Ta dissolved in Au by r²SCAN → rate of change of γSF with solute content 1.110 mJ/m² per at.%, stacking fault energy of the pure metal 32.428 mJ/m², solute misfit volume 0.408 Å^3
Sn dissolved in Ti by r²SCAN → rate of change of γSF with solute content -29.956 mJ/m² per at.%, stacking fault energy of the pure metal 349.498 mJ/m², solute misfit volume 3.405 Å^3
Mo in Ru by r²SCAN → rate of change of γSF with solute content -4.945 mJ/m² per at.%, stacking fault energy of the pure metal 702.062 mJ/m², solute misfit volume 1.902 Å^3
Ta dissolved in Cu by r²SCAN → rate of change of γSF with solute content -0.376 mJ/m² per at.%, stacking fault energy of the pure metal 51.074 mJ/m², solute misfit volume 7.861 Å^3